Calculated properties

Measurements on unstrained SiC (4H, P63mc) find a band gap of 3.26 eV (below 5 K). According to LDA, 4H-silicon carbide (+1% biaxial strain in the (0001) plane, other dimensions held) has a calculated band gap of 2.21 eV.
At the r2SCAN level, LiMn2F6 (lithium manganese fluoride) (No. 150) shows a largest spin moment on one atom of 4.510 μB.
According to LDA, Ba2LaFe3O9 (barium lanthanum iron oxide) (No. 164) (at 2.5 GPa) has a density of states within about 0.4 eV of the Fermi level of 0.340 states/eV per atom, a spin polarisation near the Fermi level of -48.87 % and a largest spin moment on one atom of 2.562 μB.
At the rev-vdW-DF2 level, CdGe2SiTe5 (No. 156) (-2.4% biaxial strain in the (0001) plane) shows a lattice constant a of 4.035 Å, a lattice constant c of 17.14 Å, a density of 6.348 g/cm³, a mean distance to the nearest neighbour of 2.865 Å, a shortest distance from Si to its first shell of neighbours of 2.750 Å and a longest distance from Si to its first shell of neighbours of 2.989 Å.
At the PBE level, magnesium germanium nitride (MgGeN2) (No. 14) shows a formation energy of -0.49 eV/atom.
According to CHGNet 0.3.0 (machine-learned potential), ordered Ba0.5Ca0.5TiO3 (No. 44) (-1% biaxial strain in the (100) plane) has an energy relative to the unstrained cell of 1.997 meV/atom and a mean in-plane stress, positive in tension of -2.475 GPa.
At the HSE06@PBE level, Al4O5 (Cmcm) (at 2.5 GPa) shows a calculated smallest direct gap of 1.746 eV.
At the PBE+U level, RbAgCoO2 (rubidium silver cobalt oxide) (No. 66) shows a lattice constant a of 9.646 Å, a lattice constant b of 10.47 Å and a lattice constant c of 6.634 Å.
At the PET-OMat-S (machine-learned potential) level, Co2Cu (P-3m1) shows a lowest optical phonon at the zone centre (negative if imaginary) of 103.6 cm⁻¹.
According to PBE, AuIn2Sn2 (C2/c) (+3.6% uniaxial strain along [001], other dimensions held) has a density of states within about 0.2 eV of the Fermi level of 0.517 states/eV per atom and a uniaxial stress, positive in tension of 2.101 GPa.
At the PBE level, Pt2PdTiSi4 (platinum palladium titanium silicide) (No. 6) (on the lattice of Pt2PdNiSi4) shows a calculated band gap of 0.00 eV.
At the LDA level, hcp niobium metal (No. 194) shows a density of states within about 0.2 eV of the Fermi level of 1.318 states/eV per atom.
According to MACE-MPA-0 (machine-learned potential), CoGeTe2 (No. 12) has a bulk modulus of 64 GPa.
According to PBEsol, HfGe4SiN8 (No. 12) (remark: doubtful: it includes the strain energy of another functional's geometry) has a formation energy of -0.41 eV/atom.
At the r2SCAN+rVV10 level, AsGaSe2Te (No. 160) (remark: doubtful: the gap is so narrow that the bands may be crossed or inverted) shows a calculated smallest direct gap of 0.399 eV.
According to PBE, full-Heusler Co2FeGe (remark: without LO-TO splitting) has a highest zone-center phonon frequency of 239 cm-1.